DFT results

Calculations on O4SiZn2 in R-3 with revPBE yield a length of lattice vector a of 14.234 angstrom and a unit-cell edge length c of 9.477 angstrom. Experiment gives O4SiZn2 (R-3) a = 13.94, c = 9.31 Å (willemite).